Q: What does HSE06+D3 give for PNO2F6 [#65] (at 2 GPa) (remark: doubtful: two programs disagree under rVV10)?
A: The lattice constant b is 6.674 angstrom and the ΔV/V is -8.394 %.